- cubic yttrium sesquioxide, Si replacing Y paired with N replacing O (Si_Y–N_O), charge +2, on the Y site with 6 O at 2.25 to 2.33 Å, atom: Y with 5 O at 2.17 to 2.27 Å and 1 N at 2.41 Å, 2.4 Å from the defect: PBEsol ΔSCF on r2SCAN geometries (remark: such values missed their lab check, which had only other elements) Y 3d core-level shift relative to the same site in the perfect crystal 0.41 eV, Y 3d XPS chemical shift vs. the mean of all yttrium sites in the defect-free crystal 0.39 eV
- monoclinic zirconium(IV) oxide, Y replacing Zr paired with C replacing O (Y_Zr–C_O), charge +3, on the O site with 3 Zr at 2.05 to 2.16 Å, atom: Y with 6 O at 2.12 to 2.30 Å, part of the defect: PBEsol ΔSCF on r2SCAN geometries (remark: such values missed their lab check, which had only other elements) Y 3d binding energy minus that of yttrium substituting for zirconium in charge state -1 1.10 eV
- A-lanthanum sesquioxide, Y replacing La paired with N replacing O (Y_La–N_O), charge -1, on the O site with 6 La at 2.73 Å, atom: Y with 6 O at 2.24 to 2.83 Å and 1 N at 2.60 Å, part of the defect: PBEsol ΔSCF on r2SCAN geometries (remark: such values missed their lab check, which had only other elements) Y 3d binding energy minus that of yttrium substituting for lanthanum in charge state 0 -0.33 eV